Simulation summary

1. wurtzite BeO (space group P63mc), B on Be's site next to B on Be's site, charge -2, atom: B with 2 O at 1.40 to 1.62 Å, 1 B at 1.53 Å and 2 Be at 1.97 to 1.99 Å, part of the defect: HSE06 ΔSCF on r²SCAN geometries (remark: such values missed their lab check, which had only other elements) B 1s binding energy minus that of boron substituting for beryllium in charge state +1 -6.90 eV
2. cubic BN, B-site Sc, charge 0, atom: B with 4 N at 1.53 to 1.57 Å, 5.1 Å from the defect: PBEsol ΔSCF on r²SCAN geometries (remark: such values missed their lab check, which had only other elements) B 1s BE shift vs. pristine crystal -0.11 eV